Cu2Ti (space group Fd-3m) | PBEsol+SOC (remark: doubtful: it includes the strain energy of another functional's geometry) | relative total energy (P6/mmm phase taken as zero): 95.71 meV/atom